Calculated properties

Cs2Ag2TiS4 (space group P42/mcm) was studied in Boltzmann transport at a constant relaxation time (r2SCAN's bands fitted to HSE06's, with spin-orbit coupling), where its conductivity mass for p-type doping of 10²¹ cm⁻³ at 600 K equals 1.35 m_0, its p-type Seebeck coefficient S (CRTA, p = 10²¹ cm⁻³, T = 600 K) equals 73 μV/K, its peak σS² along the most favorable axis relative to σS² along the least favorable axis at equal n-type doping (600 K) equals 1.2, its thermoelectric power factor (PF) anisotropy ratio, best/worst axis, with hole doping optimised for the best axis (T = 600 K) equals 16.8, its n-type Fermi surface complexity factor N_v*K* (10²¹ cm⁻³, 600 K) equals 0.2 and its N_v*K* at 600 K for a hole density of 10²¹ cm⁻³ equals 0.9.

Within Boltzmann transport at a constant relaxation time (r2SCAN's bands fitted to HSE06's, with spin-orbit coupling), Cs2TiO3 (space group Cmcm, no. 63) is found to have a conductivity mass for p-type doping of 10²¹ cm⁻³ at 600 K of 5.49 m_0, a p-type Seebeck coefficient S (CRTA, p = 10²¹ cm⁻³, T = 600 K) of 241 μV/K, a peak σS² along the most favorable axis relative to σS² along the least favorable axis at equal n-type doping (600 K) of 5.8, a thermoelectric power factor (PF) anisotropy ratio, best/worst axis, with hole doping optimised for the best axis (T = 600 K) of 4.9, an n-type Fermi surface complexity factor N_v*K* (10²¹ cm⁻³, 600 K) of 0.7 and a N_v*K* at 600 K for a hole density of 10²¹ cm⁻³ of 1.4.

Cs2Ti4O9 (space group C2/m, no. 12) was studied in Boltzmann transport at a constant relaxation time (r2SCAN's bands fitted to HSE06's, with spin-orbit coupling), where its conductivity mass for p-type doping of 10²¹ cm⁻³ at 600 K equals 15.03 m_0, its p-type Seebeck coefficient S (CRTA, p = 10²¹ cm⁻³, T = 600 K) equals 169 μV/K, its peak σS² along the most favorable axis relative to σS² along the least favorable axis at equal n-type doping (600 K) equals 396.9, its thermoelectric power factor (PF) anisotropy ratio, best/worst axis, with hole doping optimised for the best axis (T = 600 K) equals 22.6, its n-type Fermi surface complexity factor N_v*K* (10²¹ cm⁻³, 600 K) equals 0.1 and its N_v*K* at 600 K for a hole density of 10²¹ cm⁻³ equals 0.1.